DFT results

Y$_2$Si$_2$O$_7$ in the amorphous state, one Ne atom, at one cell's bottleneck, in a ring of 3 Y, 2 Si and 5 O atoms, centred 1.42 Å from the nearest atom of the undisturbed glass, closest contact Ne to O 2.32 Å, at the transition state
functional: r2SCAN+rVV10
remark: a learned potential made the glass; bonds of the glass change
harmonic wavenumber ν̃ of the highest-frequency guest mode in a rigid glass matrix: 380 1/cm
2nd largest harmonic wavenumber of the guest species with the host immobilized: 220 1/cm

amino-functionalized (001) facet of monoclinic-phase HfO$_2$, carrying 3.8 NH$_2$ bridges and 3.8 OH bridges per nm², F atom (bonded to B, and to Hf of the surface) of intact adsorbed BF3, 0.95 nm⁻² coverage
functional: r2SCAN+rVV10
remark: the surface is metastable, as it has a lower form
F-B bond distance: 1.45 angstrom
adsorbate–surface F–Hf bond length: 2.46 angstrom
z coordinate relative to the highest non-hydrogen atom of the slab without adsorbate: 0.7 angstrom

pseudomorphic Si0.75Ge0.25 on Si(001), Si atom (bonded to 3 Si at 2.36 to 2.50 Å; 2.0 Å from the defect's centre; 7.8 Å into the Si from the other interface) at a Si vacancy (charge 0; 7.5 Å into the Si from the interface) in a stack
functional: HSE06
remark: one small model of the interface
net charge on Si from ground-state IAO population analysis: -0.02 e

polar orthorhombic (Pca21) Hf$_{0.5}$Zr$_{0.5}$O$_2$ with Na on 6.25% of the cation sites and compensating vacancies on 4.69% of the O sites, zero stress, one Hf$_{15}$Zr$_{15}$Na$_2$O$_{61}$ special quasirandom structure (SQS)
functional: r2SCAN+rVV10
V per cation: 33.64 Å³
d$_{polar}$, anion average, referenced to fluorite sites: 0.225 angstrom

a-Si$_2$N$_2$O terminated by NH$_2$ (1.7 nm⁻²), OH (3.4 nm⁻²) and NH (3.4 nm⁻²), surface N atom (bonded to 2 Si, and to O of the adsorbate; 3.4 Å below the adsorbate-free surface's top heavy atom) beside reacted O2 (split into O (on N) and O (on Si)), 0.85 nm⁻² coverage
functional: r2SCAN+rVV10
remark: one small patch, and a learned potential made the glass; the surface is metastable, as it has a lower form; other products may be lower
min. N-Si bond distance: 1.80 angstrom
largest bond length d(N–Si): 1.81 angstrom
interatomic distance of the N-O bond (substrate to adsorbate): 1.32 angstrom

SiO2 on Si0.75Ge0.25(001) strained to Si, Si dangling bond (backed by two Si and one Ge, a centre of the Pb family) with added S near the interface, 0.9 Å into the Si0.75Ge0.25 from interface 1
functional: HSE06
remark: one site in one model; the site was built around H, so may be tight; a lower structure may be missing; not checked against measurements
binding energy of S relative to a free S atom (positive if bound), charge state 0 before and after binding: 3.25 eV
binding energy of S relative to a free S atom (positive if bound), charge state -1 before and after binding: 3.66 eV
S removal energy referenced to the free atom at E$_F$ = (E$_c$ + E$_v$)/2 of Si$_{0.75}$Ge$_{0.25}$ (positive if bound): 3.56 eV
S binding energy relative to the gas-phase atom (positive when bound, electron chemical potential at the Si$_{0.75}$Ge$_{0.25}$ CBM): 3.66 eV

β-Si$_3$N$_4$ (#176), nitrogen-site sulfur, 1 × 10²⁰ cm⁻³ defects of charge -1 at the N(2c) site on the C$_3$ axis, excluding scattering by free carriers
functional: PBEsol (partly with r2SCAN force constants) + T-matrix and Boltzmann transport
remark: the same calculation in r2SCAN missed its lab check on dopants that give free carriers; this method makes the pure crystal's conductivity far too high
average phonon-defect scattering rate at 2 THz due to the mass difference only: 0.068 ns⁻¹
average phonon-defect scattering rate at 3 THz due to the mass difference only: 0.44 ns⁻¹
average phonon-defect scattering rate at 4 THz due to the mass difference only: 1.0 ns⁻¹
average phonon-defect scattering rate at 6 THz due to the mass difference only: 14 ns⁻¹
average phonon-defect scattering rate at 8 THz due to the mass difference only: 39 ns⁻¹
average phonon-defect scattering rate at 12 THz due to the mass difference only: 27 ns⁻¹

zinc-blende GaP (F-43m), Ta on Ga's site, neutral, 2 unpaired electrons
functional: HSE06 (partly with r2SCAN force constants) + T-matrix
remark: not checked against measurements; leaves out scattering by the defect's spin or reorientation; from a small supercell, whose images affect the defect strongly
lowest resonance frequency in phonon scattering from the phase shifts, including broad resonances: 2.3 THz

4H-SiC, carbon-site chlorine neighboring silicon-site phosphorus, 4H polytype, charge 0, on the C site with 4 Si at 1.88 to 1.90 Å and the Si site with 4 C at 1.89 to 1.90 Å, atom: Si with 3 C at 1.85 Å and 3 Si at 2.48 to 2.50 Å, 2.6 Å from the defect
functional: HSE06 ΔSCF on r2SCAN geometries
remark: such values missed their lab check; the frozen core may make Si's shifts 10 to 20% too large
silicon 2p core-electron binding energy minus its value at the same site in the defect-free lattice: -1.20 eV
Si 2p XPS chemical shift vs. the mean of all silicon sites in the defect-free crystal: -1.22 eV

α-cristobalite SiO2(101) with 4.9 single silanols per nm², band of the torsion of OH bonded to Si (one mode per cell) at the reacting site before the step O-HfI3* + H2S → O-HfI2(SH)* + HI (earlier: HfI4 binds at O-H and loses I as HI), 1.6 nm² cell
functional: rev-vdW-DF2
remark: such values missed their lab check in r2SCAN+rVV10
ν̃_harm: 449 1/cm

CuBiP$_2$S$_6$ monolayer, CuInP$_2$S$_6$ structure type, in a form with the mobile ion in the middle plane, moved towards the other metal, on the polar form's lattice
functional: r2SCAN
remark: not checked against measurements
total-energy difference E$_{tot}$ − E$_{tot}$(polar): 209.54 meV per 10-atom cell

IrH(PF$_3$)$_4$(a) → Ir(PF$_3$)$_4$(a) + H(a) on the Ir(111) surface with a preadsorbed phosphorus density of 5.0 atoms/nm², surface cell area 1.61 nm²
functional: r2SCAN+rVV10//rev-vdW-DF2
remark: the same calculation in rev-vdW-DF2 missed its lab check on clean surfaces' barriers
activation barrier relative to the adsorbed reactant: 1.46 eV
reverse E$_a$ relative to isolated adsorbed products: 2.18 eV
transition-state energy relative to the gas-phase reactant: 0.67 eV

metathesis reaction NbH$_3$Cl$_2$ + SiH$_4$ → NbH$_4$Cl + SiH$_3$Cl in the gas phase
functional: transition-state theory with Eckart tunneling on ωB97M-V//ωB97X-D3(BJ)
remark: not checked against measurements
base-10 logarithm of the high-pressure-limit probability of reaction per collision at 100 °C: -15.9
base-10 logarithm of the high-pressure-limit probability of reaction per collision at 200 °C: -13.2
base-10 logarithm of the high-pressure-limit probability of reaction per collision at 300 °C: -11.8
base-10 logarithm of the high-pressure-limit probability of reaction per collision at 400 °C: -10.7

homogeneous gas-phase protolytic reaction between MoOClI$_3$ and HI producing MoOI$_4$ and HCl
functional: r2SCAN-D4//ωB97X-D3(BJ)
remark: the same calculation in ωB97M-V missed its lab check on activation energies; part of the path wasn't followed, so the barrier may be higher
enthalpic barrier at 298 K from infinitely separated reactants along the singlet reaction path: 29.4 kJ mol⁻¹

ZrSiO4 (I41/amd), F on O's site next to Y on Zr's site, charge +1, spin 1/2, about C1 symmetry, nucleus: F with 1 Si at 1.66 Å, 1 Y at 2.34 Å and 1 Zr at 2.57 Å, part of the defect, 3.02 Å from the atom with the most spin
functional: HSE06
remark: in a test radical the isotropic part was over 25% off the all-electron value
smallest-magnitude principal value of the ¹⁹F hyperfine tensor: 5.61 MHz
¹⁹F hyperfine A-tensor eigenvalue with the second-largest absolute value: -6.37 MHz
largest-magnitude principal value of the ¹⁹F hyperfine tensor: -7.19 MHz
A$_{FC}$^core(¹⁹F): -1.66 MHz

metathesis reaction BBr$_3$ + SiH$_2$I$_2$ → BBr$_2$I + SiH$_2$BrI in the gas phase
functional: ωB97M-V//ωB97X-D3(BJ)
Eckart transmission coefficient for the highest-energy transition state at 100 °C: 1
Eckart transmission coefficient for the highest-energy transition state at 200 °C: 1
Eckart transmission coefficient for the highest-energy transition state at 300 °C: 1
Eckart transmission coefficient for the highest-energy transition state at 400 °C: 1